First-principles data

crystal & symmetry & system & functional & calculated smallest direct gap [eV] \\
\hline
Sc4GeTe4 & C2/m & (110) surface, 3.8 Å film & DFT (r2SCAN) & 0.718 \\